First-principles data

* magnesium and niobium co-doped ZrO₂, monoclinic P21/c polymorph, 6.25% and 12.5% of cation sites respectively, fully relaxed Zr₂₆Nb₄Mg₂O₆₄ supercell, one special quasi-random structure: r2SCAN+rVV10 mean Born dynamical charge of Nb 6.16 e, mean Born dynamical charge of Zr 5.33 e, mean Born dynamical charge of Mg 2.43 e, mean Born dynamical charge of O -2.63 e